{"compound": "SnGeS2Se2", "space_group": "Pm", "system": "sheet, 1 layer", "method": "PBE+D3(BJ)", "remark": "doubtful", "E_vac − E_CBM [eV]": 5.36}
{"compound": "In4GaP5", "space_group": "R3m", "system": "(11-20) surface, 8.3 Å film", "method": "HSE06", "E_vac − E_CBM [eV]": 3.71}